First-principles data

adlayer of atomic C on Al-terminated D023-ZrAl3(110), 1.47 nm² surface supercell by rev-vdW-DF2 => work function (0.7 per nm²) 4.21 eV, mean Bader charge per adsorbate (0.7 per nm²) -3.15 e
bare W(110) following iodine adsorption, 4.7 × 10¹⁴ cm⁻² I added, surface unit cell of 0.85 nm² by RPBE//r2SCAN+rVV10 (remark: r2SCAN+rVV10 missed its lab check on level shifts) => work function 3.82 eV, change in work function from the unmodified surface -0.82 eV